Calculated properties

LAK on r²SCAN geometries run on amorphous InGaZnO4 of low density (4.75 g/cm³), O atom (bonded to 1 In and 2 Ga at 1.85 to 2.24 Å), defect-free, quenched sample 2 (remark: such values missed their lab check; a learned potential made the glass) finished: ¹⁷O NMR quadrupolar coupling parameter C_Q = -4.63 MHz